Calculated properties

Q: What does PBEsol ΔSCF on r²SCAN+rVV10 geometries give for a surface Hf atom (bonded to 7 O; 1.8 Å below the adsorbate-free surface's top heavy atom) beside reacted acetic acid (split into C2H3O2 (on Hf) and H (on O)) on hydroxylated (-111) face of monoclinic-phase HfO<sub>2</sub> bearing 2.3 terminal and 2.3 bridging OH groups per square nanometer (surface coverage 0.76 nm⁻²) (remark: its lab check passed, but had no case like this; other products may be lower; less sure for a transition metal in a compound)?
A: The core-level Hf 4f7/2 binding-energy shift (relative to the substrate's own line) is 0.16 eV.